Relaxed structures from a DFT study of a Ge vacancy near the interface of pseudomorphic Ge on Si(001)

They can include metastable forms and reference structures, such as a clean host or a free molecule. Learned potentials proposed many of the starting structures, and made any amorphous part.

A periodic cell (Ge119Si120, charge -3, net moment 1 μB), relaxed in r2SCAN:
239
Lattice="12.174 0 0 0 12.174 0 0 0 33.8162" pbc="T T T"
Ge 7.91 0.61 0.717
Ge 11.565 1.827 0.717
Ge 3.042 3.044 0.719
Ge 6.695 4.263 0.718
Ge 10.346 5.479 0.718
Ge 1.825 6.694 0.718
Ge 5.476 7.913 0.719
Ge 9.129 9.13 0.717
Ge 0.608 10.347 0.717
Ge 4.26 11.565 0.717
Ge 0 0 2.183
Ge 3.652 1.217 2.184
Ge 7.303 2.436 2.185
Ge 10.955 3.652 2.183
Ge 2.434 4.869 2.188
Ge 6.084 6.088 2.187
Ge 9.737 7.305 2.185
Ge 1.215 8.52 2.183
Ge 4.867 9.739 2.185
Ge 8.518 10.957 2.182
Ge 1.826 0.609 3.642
Ge 5.478 1.829 3.643
Ge 9.13 3.045 3.643
Ge 0.606 4.26 3.644
Ge 4.26 5.478 3.647
Ge 7.911 6.698 3.645
Ge 11.563 7.912 3.643
Ge 3.04 9.128 3.643
Ge 6.694 10.348 3.643
Ge 10.345 11.566 3.638
Ge 6.088 0.002 5.102
Ge 9.74 1.215 5.101
Ge 1.216 2.433 5.106
Ge 4.867 3.651 5.109
Ge 8.519 4.87 5.105
Ge 0 6.087 5.105
Ge 3.652 7.305 5.108
Ge 7.303 8.524 5.107
Ge 10.953 9.742 5.1
Ge 2.431 10.954 5.103
Ge 7.918 0.604 6.563
Ge 11.563 1.822 6.567
Ge 3.039 3.046 6.57
Ge 6.696 4.26 6.569
Ge 10.346 5.478 6.564
Ge 1.824 6.696 6.569
Ge 5.48 7.911 6.57
Ge 9.132 9.134 6.567
Ge 0.601 10.353 6.563
Ge 4.26 11.565 6.558
Ge 12.172 0 8.036
Ge 3.648 1.21 8.023
Ge 7.308 2.426 8.024
Ge 10.949 3.648 8.025
Ge 2.436 4.873 8.034
Ge 6.084 6.083 8.033
Ge 9.746 7.307 8.026
Ge 1.212 8.53 8.023
Ge 4.872 9.746 8.023
Ge 8.522 10.956 8.036
Ge 1.825 0.617 9.497
Ge 5.479 1.813 9.475
Ge 9.126 3.044 9.493
Ge 0.597 4.263 9.485
Ge 4.261 5.478 9.502
Ge 7.922 6.694 9.484
Ge 11.571 7.911 9.495
Ge 3.041 9.143 9.475
Ge 6.696 10.339 9.496
Ge 10.347 11.565 9.504
Ge 4.882 3.627 10.938
Ge 3.639 7.328 10.938
Ge 9.741 1.225 10.965
Ge 1.236 2.454 10.955
Ge 8.51 4.869 10.957
Ge 0.013 6.086 10.96
Ge 7.285 8.502 10.955
Ge 10.954 9.73 10.964
Ge 2.438 10.961 10.955
Ge 6.083 12.168 10.955
Ge 7.901 0.634 12.421
Ge 11.585 1.838 12.415
Ge 3.043 3.119 12.425
Ge 6.659 4.34 12.421
Ge 10.347 5.478 12.411
Ge 1.866 6.614 12.424
Ge 5.479 7.837 12.423
Ge 9.111 9.117 12.415
Ge 0.62 10.322 12.421
Ge 4.261 11.564 12.431
Ge 3.68 1.265 13.854
Ge 7.304 2.495 13.855
Ge 11.064 3.692 13.884
Ge 9.631 7.263 13.884
Ge 1.218 8.459 13.855
Ge 4.842 9.689 13.854
Ge 8.499 10.96 13.864
Ge 0.023 12.169 13.864
Ge 2.883 5.01 13.981
Ge 5.643 5.943 13.975
Ge 1.874 0.572 15.316
Ge 9.169 3.09 15.303
Ge 0.826 4.309 15.267
Ge 7.694 6.647 15.266
Ge 11.527 7.864 15.304
Ge 6.648 10.383 15.317
Ge 10.348 11.564 15.308
Ge 5.435 2.042 15.351
Ge 3.087 8.913 15.351
Ge 6.049 0.103 16.739
Ge 4.735 4.066 16.685
Ge 3.783 6.892 16.69
Ge 2.473 10.852 16.738
Ge 9.744 1.237 16.759
Ge 1.268 2.438 16.768
Ge 8.477 4.898 16.771
Ge 0.043 6.056 16.773
Ge 7.254 8.517 16.768
Ge 10.951 9.717 16.759
Si 11.586 1.835 18.149
Si 10.347 5.478 18.143
Si 7.901 0.627 18.154
Si 3.098 3.079 18.161
Si 6.636 4.266 18.158
Si 1.884 6.689 18.161
Si 5.424 7.878 18.161
Si 9.11 9.12 18.15
Si 0.62 10.329 18.153
Si 4.261 11.565 18.157
Si 3.651 1.227 19.505
Si 7.29 2.451 19.511
Si 10.95 3.653 19.511
Si 2.416 4.859 19.538
Si 6.106 6.096 19.537
Si 9.745 7.302 19.512
Si 1.231 8.505 19.511
Si 4.871 9.729 19.505
Si 8.512 10.958 19.5
Si 0.01 12.17 19.5
Si 1.83 0.611 20.872
Si 5.477 1.818 20.877
Si 9.124 3.042 20.872
Si 0.595 4.258 20.891
Si 4.261 5.477 20.877
Si 7.926 6.698 20.891
Si 11.572 7.913 20.873
Si 3.045 9.136 20.877
Si 6.693 10.344 20.872
Si 10.348 11.564 20.859
Si 9.74 1.215 22.231
Si 1.21 2.429 22.242
Si 4.869 3.649 22.237
Si 8.528 4.867 22.244
Si 12.168 6.088 22.245
Si 3.653 7.305 22.237
Si 7.312 8.526 22.243
Si 10.955 9.74 22.231
Si 2.434 10.959 22.239
Si 6.087 12.17 22.239
Si 7.915 0.607 23.597
Si 11.562 1.819 23.603
Si 3.042 3.041 23.598
Si 6.696 4.258 23.599
Si 10.348 5.478 23.609
Si 1.826 6.697 23.599
Si 5.48 7.915 23.598
Si 9.134 9.137 23.603
Si 0.607 10.348 23.597
Si 4.261 11.565 23.601
Si 3.651 1.217 24.961
Si 7.307 2.433 24.96
Si 10.958 3.649 24.964
Si 2.434 4.868 24.959
Si 6.087 6.086 24.959
Si 9.738 7.306 24.964
Si 1.214 8.522 24.959
Si 4.87 9.739 24.962
Si 8.523 10.959 24.965
Si 12.172 12.17 24.965
Si 1.826 0.607 26.324
Si 5.479 1.825 26.322
Si 9.131 3.043 26.326
Si 0.61 4.259 26.324
Si 4.261 5.478 26.322
Si 7.911 6.697 26.324
Si 11.565 7.913 26.326
Si 3.041 9.131 26.322
Si 6.695 10.349 26.325
Si 10.348 11.565 26.328
Si 6.086 0 27.686
Si 9.739 1.217 27.688
Si 1.218 2.433 27.686
Si 4.87 3.652 27.684
Si 8.521 4.87 27.685
Si 0 6.085 27.685
Si 3.65 7.304 27.683
Si 7.303 8.522 27.686
Si 10.955 9.738 27.688
Si 2.434 10.955 27.686
Si 7.912 0.609 29.047
Si 11.565 1.827 29.048
Si 3.044 3.043 29.046
Si 6.695 4.261 29.046
Si 10.347 5.478 29.046
Si 1.825 6.695 29.046
Si 5.476 7.913 29.046
Si 9.129 9.13 29.048
Si 0.608 10.348 29.048
Si 4.26 11.565 29.047
Si -0.001 0 30.41
Si 3.651 1.217 30.409
Si 7.303 2.435 30.41
Si 10.955 3.652 30.41
Si 2.434 4.869 30.409
Si 6.085 6.087 30.408
Si 9.738 7.304 30.41
Si 1.216 8.521 30.409
Si 4.868 9.739 30.41
Si 8.52 10.956 30.41
Si 1.825 0.609 31.773
Si 5.477 1.827 31.773
Si 9.129 3.044 31.773
Si 0.608 4.261 31.772
Si 4.26 5.478 31.773
Si 7.911 6.696 31.772
Si 11.564 7.913 31.773
Si 3.042 9.13 31.773
Si 6.694 10.348 31.773
Si 10.346 11.566 31.773
Si 6.085 0 33.128
Si 9.738 1.217 33.129
Si 1.217 2.436 33.129
Si 4.868 3.652 33.129
Si 8.52 4.87 33.129
Si 12.173 6.087 33.129
Si 3.651 7.304 33.129
Si 7.302 8.521 33.129
Si 10.955 9.739 33.128
Si 2.434 10.956 33.128

A periodic cell (Ge119Si120, charge -2), relaxed in r2SCAN:
239
Lattice="12.174 0 0 0 12.174 0 0 0 33.8162" pbc="T T T"
Ge 7.91 0.611 0.717
Ge 11.564 1.827 0.717
Ge 3.042 3.045 0.718
Ge 6.696 4.263 0.719
Ge 10.346 5.479 0.719
Ge 1.825 6.694 0.719
Ge 5.477 7.913 0.718
Ge 9.131 9.13 0.717
Ge 0.608 10.348 0.717
Ge 4.26 11.566 0.719
Ge 0 0.001 2.182
Ge 3.65 1.219 2.183
Ge 7.306 2.437 2.185
Ge 10.954 3.652 2.183
Ge 2.434 4.869 2.187
Ge 6.085 6.088 2.186
Ge 9.739 7.306 2.185
Ge 1.214 8.52 2.183
Ge 4.869 9.739 2.184
Ge 8.519 10.957 2.18
Ge 1.824 0.611 3.642
Ge 5.477 1.831 3.64
Ge 9.131 3.043 3.647
Ge 0.605 4.26 3.644
Ge 4.261 5.479 3.646
Ge 7.913 6.698 3.643
Ge 11.564 7.915 3.647
Ge 3.04 9.128 3.639
Ge 6.696 10.347 3.642
Ge 10.345 11.566 3.636
Ge 6.089 0.003 5.097
Ge 9.741 1.212 5.105
Ge 1.212 2.435 5.107
Ge 4.868 3.652 5.108
Ge 8.52 4.871 5.106
Ge -0.001 6.086 5.107
Ge 3.651 7.306 5.107
Ge 7.307 8.523 5.109
Ge 10.952 9.746 5.104
Ge 2.431 10.954 5.097
Ge 4.26 11.565 6.548
Ge 7.916 0.598 6.563
Ge 11.562 1.824 6.573
Ge 3.038 3.047 6.567
Ge 6.697 4.26 6.568
Ge 10.346 5.479 6.569
Ge 1.824 6.697 6.567
Ge 5.48 7.911 6.567
Ge 9.132 9.134 6.572
Ge 0.601 10.36 6.562
Ge 0.004 0.006 8.044
Ge 3.645 1.207 8.013
Ge 7.312 2.424 8.018
Ge 10.948 3.652 8.034
Ge 2.438 4.875 8.033
Ge 6.082 6.083 8.032
Ge 9.745 7.307 8.034
Ge 1.207 8.534 8.016
Ge 4.874 9.751 8.014
Ge 8.515 10.952 8.043
Ge 1.833 0.627 9.505
Ge 5.483 1.795 9.457
Ge 9.122 3.041 9.499
Ge 0.603 4.269 9.492
Ge 4.261 5.479 9.504
Ge 7.916 6.69 9.492
Ge 11.572 7.917 9.498
Ge 3.034 9.162 9.456
Ge 6.687 10.329 9.505
Ge 10.346 11.566 9.502
Ge 4.892 3.609 10.913
Ge 3.628 7.349 10.913
Ge 9.754 1.227 10.966
Ge 1.252 2.471 10.97
Ge 8.511 4.868 10.965
Ge 0.009 6.091 10.965
Ge 7.267 8.486 10.972
Ge 10.939 9.73 10.965
Ge 2.433 10.965 10.956
Ge 6.086 12.166 10.955
Ge 7.917 0.62 12.418
Ge 11.599 1.848 12.421
Ge 3.087 3.118 12.44
Ge 6.659 4.283 12.42
Ge 10.347 5.479 12.421
Ge 1.861 6.675 12.419
Ge 5.434 7.836 12.442
Ge 9.095 9.109 12.421
Ge 0.603 10.337 12.418
Ge 4.26 11.564 12.429
Ge 0.026 0.008 13.87
Ge 3.716 1.262 13.87
Ge 7.338 2.463 13.869
Ge 11.125 3.716 13.886
Ge 2.927 5.072 13.93
Ge 5.59 5.882 13.934
Ge 9.569 7.241 13.887
Ge 1.183 8.494 13.87
Ge 4.805 9.693 13.871
Ge 8.495 10.95 13.87
Ge 1.876 0.612 15.317
Ge 9.214 3.091 15.306
Ge 0.897 4.358 15.301
Ge 7.622 6.6 15.302
Ge 11.48 7.866 15.307
Ge 6.646 10.344 15.318
Ge 10.347 11.565 15.309
Ge 5.484 1.979 15.39
Ge 3.037 8.977 15.39
Ge 4.788 4.04 16.609
Ge 3.731 6.921 16.617
Ge 6.07 0.044 16.747
Ge 2.451 10.911 16.746
Ge 9.759 1.235 16.765
Ge 1.301 2.467 16.779
Ge 8.47 4.864 16.784
Ge 0.052 6.092 16.784
Ge 7.219 8.49 16.78
Ge 10.935 9.722 16.766
Si 11.602 1.85 18.148
Si 3.156 3.093 18.142
Si 10.348 5.478 18.136
Si 5.365 7.866 18.144
Si 9.093 9.107 18.149
Si 7.911 0.615 18.158
Si 6.623 4.223 18.161
Si 1.896 6.735 18.165
Si 0.61 10.342 18.158
Si 4.26 11.565 18.168
Si 0.01 0.008 19.504
Si 3.659 1.238 19.505
Si 7.3 2.437 19.522
Si 10.953 3.658 19.511
Si 2.434 4.874 19.51
Si 6.087 6.083 19.51
Si 9.743 7.298 19.511
Si 1.219 8.521 19.524
Si 4.863 9.719 19.506
Si 8.511 10.949 19.505
Si 1.837 0.615 20.869
Si 5.481 1.815 20.884
Si 9.13 3.039 20.876
Si 0.612 4.265 20.871
Si 4.261 5.478 20.874
Si 7.91 6.692 20.871
Si 11.564 7.919 20.878
Si 3.04 9.141 20.884
Si 6.684 10.342 20.871
Si 10.348 11.565 20.861
Si 9.743 1.214 22.235
Si 1.212 2.436 22.234
Si 4.87 3.651 22.236
Si 8.523 4.869 22.235
Si 12.172 6.088 22.235
Si 3.651 7.305 22.237
Si 7.308 8.521 22.234
Si 10.951 9.743 22.237
Si 2.435 10.964 22.242
Si 6.086 12.168 22.244
Si 7.914 0.608 23.599
Si 11.567 1.821 23.6
Si 3.043 3.043 23.595
Si 6.696 4.26 23.598
Si 10.348 5.479 23.597
Si 1.825 6.697 23.598
Si 5.478 7.915 23.596
Si 9.127 9.137 23.601
Si 0.607 10.35 23.598
Si 4.26 11.565 23.605
Si 3.65 1.219 24.962
Si 7.307 2.435 24.959
Si 10.956 3.651 24.959
Si 2.434 4.869 24.958
Si 6.086 6.088 24.958
Si 9.739 7.306 24.959
Si 1.213 8.522 24.959
Si 4.87 9.738 24.962
Si 8.519 10.959 24.965
Si 0 12.172 24.965
Si 1.827 0.608 26.325
Si 5.479 1.827 26.321
Si 9.131 3.044 26.324
Si 0.608 4.26 26.32
Si 4.26 5.479 26.32
Si 7.912 6.697 26.32
Si 11.563 7.914 26.323
Si 3.041 9.13 26.321
Si 6.693 10.349 26.326
Si 10.347 11.565 26.325
Si 6.085 0.001 27.686
Si 9.739 1.218 27.686
Si 1.216 2.435 27.685
Si 4.87 3.653 27.683
Si 8.521 4.871 27.684
Si -0.001 6.086 27.684
Si 3.65 7.304 27.683
Si 7.304 8.522 27.685
Si 10.955 9.739 27.686
Si 2.435 10.955 27.686
Si 7.912 0.61 29.047
Si 11.565 1.827 29.047
Si 3.043 3.044 29.045
Si 6.695 4.262 29.046
Si 10.347 5.479 29.045
Si 1.825 6.695 29.046
Si 5.476 7.913 29.045
Si 9.129 9.13 29.048
Si 0.608 10.348 29.047
Si 4.26 11.566 29.048
Si -0.001 0 30.409
Si 3.65 1.218 30.409
Si 7.303 2.436 30.409
Si 10.954 3.653 30.408
Si 2.434 4.87 30.409
Si 6.085 6.088 30.408
Si 9.739 7.304 30.409
Si 1.216 8.521 30.408
Si 4.869 9.739 30.409
Si 8.52 10.957 30.408
Si 1.825 0.609 31.772
Si 5.477 1.828 31.771
Si 9.129 3.045 31.772
Si 0.607 4.261 31.77
Si 4.26 5.479 31.772
Si 7.912 6.696 31.77
Si 11.565 7.913 31.772
Si 3.042 9.13 31.771
Si 6.694 10.348 31.772
Si 10.346 11.566 31.771
Si 6.084 0.001 33.128
Si 9.738 1.218 33.128
Si 1.216 2.436 33.128
Si 4.869 3.653 33.13
Si 8.52 4.872 33.129
Si -0.001 6.086 33.13
Si 3.651 7.304 33.13
Si 7.304 8.521 33.129
Si 10.956 9.74 33.127
Si 2.434 10.956 33.129

A periodic cell (Ge119Si120, charge -1, net moment 1 μB), relaxed in r2SCAN:
239
Lattice="12.174 0 0 0 12.174 0 0 0 33.8162" pbc="T T T"
Ge 7.911 0.61 0.716
Ge 11.564 1.827 0.715
Ge 3.043 3.044 0.718
Ge 6.695 4.263 0.718
Ge 10.347 5.478 0.717
Ge 1.825 6.694 0.718
Ge 5.477 7.913 0.718
Ge 9.13 9.13 0.716
Ge 0.609 10.347 0.716
Ge 4.26 11.565 0.718
Ge 0.001 0 2.178
Ge 3.651 1.218 2.182
Ge 7.305 2.437 2.181
Ge 10.955 3.652 2.182
Ge 2.435 4.868 2.184
Ge 6.086 6.088 2.184
Ge 9.739 7.305 2.182
Ge 1.215 8.52 2.181
Ge 4.869 9.739 2.182
Ge 8.52 10.956 2.178
Ge 1.824 0.61 3.639
Ge 5.479 1.829 3.638
Ge 9.131 3.043 3.642
Ge 0.607 4.259 3.64
Ge 4.26 5.478 3.643
Ge 7.914 6.698 3.64
Ge 11.564 7.913 3.642
Ge 3.041 9.128 3.638
Ge 6.697 10.346 3.639
Ge 10.347 11.565 3.631
Ge 6.091 0.002 5.094
Ge 9.742 1.212 5.097
Ge 1.213 2.433 5.104
Ge 4.869 3.651 5.103
Ge 8.52 4.871 5.1
Ge 0.001 6.086 5.1
Ge 3.653 7.306 5.103
Ge 7.309 8.523 5.104
Ge 10.953 9.745 5.097
Ge 2.43 10.955 5.094
Ge 4.261 11.565 6.544
Ge 7.922 0.597 6.557
Ge 11.561 1.822 6.566
Ge 3.039 3.045 6.562
Ge 6.697 4.258 6.562
Ge 10.348 5.478 6.56
Ge 1.825 6.698 6.562
Ge 5.482 7.911 6.562
Ge 9.134 9.134 6.566
Ge 0.6 10.36 6.557
Ge 0 0.004 8.037
Ge 3.646 1.206 8.008
Ge 7.314 2.422 8.01
Ge 10.944 3.65 8.023
Ge 2.437 4.875 8.024
Ge 6.085 6.082 8.024
Ge 9.752 7.306 8.023
Ge 1.208 8.534 8.01
Ge 4.875 9.75 8.008
Ge 8.522 10.952 8.037
Ge 5.487 1.791 9.449
Ge 3.034 9.165 9.449
Ge 1.831 0.622 9.493
Ge 9.121 3.04 9.493
Ge 0.6 4.266 9.478
Ge 4.261 5.478 9.493
Ge 7.922 6.691 9.478
Ge 11.575 7.916 9.493
Ge 6.691 10.335 9.493
Ge 10.348 11.565 9.504
Ge 1.237 2.463 10.95
Ge 4.894 3.607 10.899
Ge 3.628 7.349 10.899
Ge 7.285 8.494 10.949
Ge 9.748 1.228 10.965
Ge 8.514 4.873 10.954
Ge 0.009 6.083 10.954
Ge 10.948 9.728 10.965
Ge 2.433 10.966 10.951
Ge 6.088 12.164 10.951
Ge 7.908 0.63 12.419
Ge 11.597 1.841 12.417
Ge 3.079 3.093 12.406
Ge 6.657 4.295 12.404
Ge 10.348 5.479 12.417
Ge 1.865 6.662 12.405
Ge 5.443 7.865 12.405
Ge 9.098 9.116 12.417
Ge 0.613 10.327 12.419
Ge 4.261 11.565 12.424
Ge 3.704 1.261 13.862
Ge 7.335 2.489 13.865
Ge 11.125 3.712 13.878
Ge 2.922 5.031 13.888
Ge 5.6 5.927 13.885
Ge 9.569 7.245 13.878
Ge 1.185 8.469 13.864
Ge 4.817 9.695 13.862
Ge 8.495 10.959 13.867
Ge 0.026 12.172 13.867
Ge 1.883 0.574 15.316
Ge 9.214 3.1 15.306
Ge 0.903 4.337 15.29
Ge 7.617 6.621 15.29
Ge 11.48 7.857 15.306
Ge 6.637 10.383 15.316
Ge 10.347 11.566 15.31
Ge 5.458 2.041 15.366
Ge 3.063 8.916 15.366
Ge 4.748 4.055 16.702
Ge 3.771 6.903 16.703
Ge 2.467 10.86 16.75
Ge 6.053 0.097 16.75
Ge 9.753 1.238 16.762
Ge 1.293 2.438 16.772
Ge 8.47 4.885 16.775
Ge 0.049 6.072 16.775
Ge 7.226 8.519 16.772
Ge 10.941 9.719 16.762
Si 11.594 1.844 18.149
Si 10.346 5.479 18.14
Si 9.099 9.114 18.149
Si 7.906 0.627 18.158
Si 3.109 3.077 18.177
Si 6.639 4.257 18.177
Si 1.879 6.7 18.177
Si 5.411 7.88 18.178
Si 0.613 10.33 18.158
Si 4.26 11.566 18.166
Si 0.01 0.002 19.502
Si 3.655 1.225 19.52
Si 7.29 2.442 19.524
Si 10.948 3.655 19.513
Si 2.415 4.863 19.545
Si 6.104 6.095 19.545
Si 9.745 7.302 19.513
Si 1.229 8.515 19.524
Si 4.863 9.733 19.52
Si 8.509 10.956 19.502
Si 1.827 0.612 20.878
Si 5.478 1.816 20.891
Si 9.124 3.042 20.878
Si 0.592 4.26 20.895
Si 4.259 5.479 20.886
Si 7.927 6.697 20.895
Si 11.569 7.915 20.878
Si 3.041 9.141 20.891
Si 6.692 10.345 20.878
Si 10.346 11.566 20.859
Si 9.739 1.214 22.235
Si 1.207 2.431 22.246
Si 4.867 3.651 22.245
Si 8.528 4.867 22.249
Si 12.165 6.091 22.249
Si 3.652 7.307 22.245
Si 7.312 8.527 22.246
Si 10.954 9.744 22.235
Si 2.431 10.964 22.249
Si 6.088 12.168 22.249
Si 7.915 0.607 23.604
Si 11.559 1.819 23.606
Si 3.039 3.042 23.602
Si 6.695 4.26 23.604
Si 10.346 5.479 23.614
Si 1.823 6.698 23.604
Si 5.48 7.916 23.602
Si 9.133 9.139 23.606
Si 0.603 10.351 23.604
Si 4.259 11.566 23.608
Si 3.65 1.219 24.967
Si 7.306 2.435 24.965
Si 10.956 3.649 24.968
Si 2.432 4.87 24.964
Si 6.087 6.088 24.964
Si 9.736 7.309 24.968
Si 1.213 8.523 24.965
Si 4.869 9.739 24.967
Si 8.523 10.96 24.971
Si 12.17 12.172 24.97
Si 1.825 0.608 26.328
Si 5.478 1.827 26.325
Si 9.129 3.044 26.328
Si 0.608 4.26 26.327
Si 4.259 5.479 26.324
Si 7.91 6.699 26.327
Si 11.563 7.914 26.328
Si 3.04 9.131 26.325
Si 6.694 10.35 26.328
Si 10.346 11.566 26.333
Si 6.085 0.002 27.689
Si 9.738 1.219 27.691
Si 1.217 2.435 27.689
Si 4.869 3.654 27.686
Si 8.52 4.872 27.688
Si 12.172 6.087 27.688
Si 3.65 7.305 27.686
Si 7.302 8.524 27.689
Si 10.955 9.739 27.692
Si 2.433 10.956 27.689
Si 3.043 3.044 29.048
Si 6.694 4.263 29.048
Si 10.346 5.479 29.049
Si 1.825 6.696 29.048
Si 5.475 7.914 29.048
Si 4.259 11.566 29.05
Si 7.911 0.61 29.05
Si 11.565 1.827 29.051
Si 9.128 9.131 29.051
Si 0.608 10.348 29.05
Si -0.001 0.001 30.411
Si 3.651 1.219 30.411
Si 7.303 2.437 30.41
Si 10.955 3.653 30.411
Si 2.434 4.87 30.41
Si 6.085 6.088 30.41
Si 9.738 7.305 30.411
Si 1.216 8.521 30.41
Si 4.868 9.74 30.411
Si 8.52 10.957 30.411
Si 1.825 0.609 31.773
Si 5.477 1.827 31.773
Si 9.129 3.045 31.772
Si 0.608 4.261 31.772
Si 4.26 5.479 31.773
Si 7.911 6.696 31.772
Si 11.564 7.913 31.773
Si 3.042 9.13 31.773
Si 6.694 10.348 31.773
Si 10.347 11.566 31.772
Si 6.085 0.001 33.129
Si 9.738 1.218 33.128
Si 1.217 2.436 33.129
Si 4.869 3.653 33.13
Si 8.52 4.871 33.129
Si -0.001 6.087 33.129
Si 3.651 7.304 33.13
Si 7.303 8.522 33.129
Si 10.956 9.739 33.128
Si 2.434 10.956 33.129
